* wurtzite GaN (space group P63mc), Si on Ga's site, charge +1, atom: Ga with 4 N at 1.94 to 2.01 Å, 3.2 Å from the defect: PBEsol ΔSCF on r2SCAN geometries (remark: such values missed their lab check, which had only other elements) Ga 2p core-electron binding energy shift (ΔCEBE) relative to the pristine lattice 0.52 eV
* a-In-Ga-O (cation ratio In:Ga = 1:2), Ga atom (with a share of the trapped electrons; neighbours O at 1.89, 1.90 and 1.95 Å; nearest metal In at 2.62 Å; 3.42 Å from the defect) at interstitial H (charge -1; as a hydroxyl; nearest metals Ga at 2.3 Å, Ga at 2.6 Å, Ga at 2.7 Å, In at 2.8 Å and Ga at 3.1 Å): r2SCAN ΔSCF (remark: not checked against measurements; a learned potential made the glass; metals trap two of the electrons, and in HSE06 such forms are almost never as stable as charge +1; includes a lasting rearrangement of the glass; without the cell's charged background, about 0.2 eV higher per unit of positive charge) Ga 2p core-level shift (CLS) from the mean Ga binding energy in the pristine film -0.61 eV
* amorphous In-Ga-Zn oxide (In:Ga:Zn = 1:3:6), Ga atom (neighbours O at 1.78, 1.80 and 1.85 Å; H at 1.78 Å; nearest metal Zn at 3.04 Å; 1.78 Å from the defect) at an O vacancy holding one H (charge -1; as H on metal; the missing O was bonded to 1 Ga and 3 Zn; nearest metals Ga at 1.8 Å, Zn at 1.9 Å, Zn at 2.2 Å, Zn at 2.6 Å and Zn at 3.3 Å): r2SCAN ΔSCF (remark: not checked against measurements; a learned potential made the glass; metals trap two of the electrons, and in HSE06 such forms are almost never as stable as charge +1; without the cell's charged background, about 0.2 eV higher per unit of positive charge) Ga 2p core-level shift (CLS) from the mean Ga binding energy in the pristine film 0.49 eV
* amorphous In-Ga-Zn oxide (In:Ga:Zn = 1:2:1), Ga atom (neighbours O at 1.81, 1.81 and 1.91 Å; H at 1.60 Å; nearest metal Zn at 2.72 Å; 1.6 Å from the defect) at an O vacancy holding two H (charge 0; as two H on metals; the missing O was bonded to 1 In, 2 Ga and 1 Zn; nearest metals Ga at 1.8 Å, Ga at 2.1 Å, In at 2.1 Å, Zn at 2.6 Å and Zn at 3.6 Å): LAK ΔSCF on r2SCAN geometries (remark: not checked against measurements; a learned potential made the glass) Ga 2p core-level shift (CLS) from the mean Ga binding energy in the pristine film -0.05 eV
* Al2O3-covered In0.5Ga0.5As(110), Ga atom (bonded to 3 As at 2.43 to 2.46 Å; 0.0 Å from the defect's centre; 1.3 Å into the In0.5Ga0.5As from the interface) at a Ga dangling bond (backed by three As) (charge +1; 1.3 Å into the In0.5Ga0.5As from the interface) in a stack: PBEsol ΔSCF on HSE06 geometries (remark: atoms' shifts narrowly missed their lab check; one small model of the interface; the alloy is an ordered stand-in) XPS binding-energy shift of Ga 2p from the same atom's defect-free value 1.02 eV, Ga 2p chemical shift due to initial-state effects, relative to the same atom in the defect-free system 1.10 eV, final-state term of ΔEB(Ga 2p) relative to the same atom in the defect-free model -0.08 eV
* β-gallium oxide, substitutional germanium impurity at the gallium site (GeGa), charge +1, on the Ga site with 4 O at 1.84 to 1.87 Å, atom: Ga with 4 O at 1.83 to 1.88 Å, 3.1 Å from the defect: HSE06 ΔSCF on r2SCAN geometries (remark: such values missed their lab check, which had only other elements) Ga 2p XPS chemical shift vs. the equivalent site in the defect-free crystal 0.52 eV, Ga 2p core-level binding energy shift relative to the average over Ga sites in the perfect crystal 0.56 eV
* amorphous Ga-Zn oxide (Ga:Zn = 5:1), Ga atom (neighbours O at 1.87, 1.89, 1.92, 2.05 and 2.18 Å; nearest metal Zn at 3.08 Å; 2.62 Å from the defect) at interstitial H (charge +1; as a hydroxyl; nearest metals Ga at 2.4 Å, Zn at 2.4 Å, Ga at 2.6 Å, Ga at 3.1 Å and Ga at 3.2 Å): r2SCAN ΔSCF (remark: not checked against measurements; a learned potential made the glass; without the cell's charged background, about 0.2 eV higher per unit of positive charge) Ga 2p core-level shift (CLS) from the mean Ga binding energy in the pristine film 0.46 eV
* cubic gallium arsenide, nitrogen–arsenic complex (NAs–AsGa), charge 0, atom: Ga with 1 N at 1.93 Å and 3 As at 2.46 to 2.53 Å, 1.9 Å from the defect: r2SCAN ΔSCF (remark: such values missed their lab check, which had only other elements; one k-point can split like atoms by about 0.3 eV) Ga 2p core-electron binding energy shift (ΔCEBE) relative to the pristine lattice -0.11 eV, initial-state component of the gallium 2p XPS chemical shift, referenced to the defect-free host -0.24 eV, final-state relaxation contribution to the Ga 2p BE shift from the perfect-lattice value 0.13 eV
* amorphous In-Ga-Zn-O (In:Ga:Zn = 1:3:2), Ga atom (with a share of the trapped electrons; neighbours O at 1.87, 1.89 and 1.95 Å; nearest metal Zn at 2.57 Å; 1.38 Å from the defect) at an O vacancy (charge 0; the missing O was bonded to 1 In, 1 Ga and 2 Zn; nearest metals Ga at 1.4 Å, Zn at 1.4 Å, In at 2.5 Å, Zn at 2.7 Å and Zn at 3.4 Å): r2SCAN ΔSCF (remark: not checked against measurements; a learned potential made the glass) Ga 2p core-level shift (CLS) from the mean Ga binding energy in the pristine film -0.63 eV
* amorphous In-Ga-Zn-O (In:Ga:Zn = 1:4:1), Ga atom (neighbours O at 1.83, 1.83, 1.85 and 1.91 Å; nearest metal In at 3.00 Å; 2.47 Å from the defect) at interstitial H (charge +1; as a hydroxyl; nearest metals Ga at 2.3 Å, Zn at 2.5 Å, Ga at 2.5 Å, Ga at 2.5 Å and Zn at 2.8 Å): LAK ΔSCF on r2SCAN geometries (remark: not checked against measurements; a learned potential made the glass; without the cell's charged background, about 0.2 eV higher per unit of positive charge) Ga 2p core-level shift (CLS) from the mean Ga binding energy in the pristine film 0.03 eV
* amorphous phase of InGaZnO4 (270 K/ps quench), Ga atom (with a share of the trapped electrons; neighbours O at 1.86, 1.93 and 1.97 Å; nearest metal In at 2.60 Å; 2.41 Å from the defect) at an O vacancy holding one H (charge -1; as H on metal; the missing O was bonded to 1 In, 1 Ga and 2 Zn; nearest metals Ga at 1.9 Å, Zn at 2.1 Å, In at 2.3 Å, Ga at 2.4 Å and Zn at 2.5 Å): LAK ΔSCF on r2SCAN geometries (remark: not checked against measurements; a learned potential made the glass; metals trap two of the electrons, and in HSE06 such forms are almost never as stable as charge +1; without the cell's charged background, about 0.2 eV higher per unit of positive charge) Ga 2p core-level shift (CLS) from the mean Ga binding energy in the pristine film -0.76 eV
* amorphous In-Ga-Zn oxide (In:Ga:Zn = 4:2:3), Ga atom (neighbours O at 1.84, 1.85, 1.90 and 1.90 Å; nearest metal In at 3.07 Å), defect-free, quenched sample 3: LAK ΔSCF on r2SCAN geometries (remark: not checked against measurements; a learned potential made the glass) Ga 2p core-level shift (CLS) from the mean Ga binding energy in the pristine film -0.05 eV